Simulation summary

compound & symmetry & system & theory & energy relative to the unstrained cell [meV/atom] & mean in-plane stress, positive in tension [GPa] \\
\hline
Mo & Im-3m & +1.5% biaxial strain in the (001) plane & PET-OMat-S (machine-learned potential) & 10.29 & 6.803 \\